Calculations on YScN2 (P4/mmm) (+1.8% shear strain between [001] and [110]) with DFT (PBEsol) yield a theoretical E_g of 0.00 eV.
With DFT (PBEsol), we obtain for PbBi2TiO6 (R3) (biaxial ε_∥ = +2%, (0001) plane) a strain perpendicular to the (0001) plane of -3.230 %.
With PBE+U, we obtain for GdIrSn (Pnma) a net spin moment of 2.39 μB/atom.
Calculations on Sb2S3 (R-3m) with PBEsol0 yield a theoretical minimum direct band gap of 1.042 eV. When Sb2S3 (Pnma) is measured, the smallest direct gap is 1.72 eV (single crystal, optical absorption).
With DFT (PBEsol), we obtain for Cu2GaAlO4 (P-3m1) (biaxial ε_∥ = -1.2%, (0001) plane) a lowest optical phonon frequency at Γ (imaginary shown as negative) of 61.72 cm-1 and an ε_∞ (isotropic average) of 5.868.
Calculations on α-SnO (+1.6% biaxial strain parallel to (001), zero out-of-plane strain) with revPBE+D3(BJ) yield a lowest optical phonon frequency at Γ (imaginary shown as negative) of 102.3 cm-1.
Calculations on Ti2W3Cu (C2) (at p = 3 GPa) with DFT-LDA yield a density of states within about 0.2 eV of the Fermi energy of 1.013 states/eV per atom.
Calculations on Li4NaF5 (I4/mmm) with vdW-DF-cx yield a cell volume per atom of 9.6 Å^3/atom.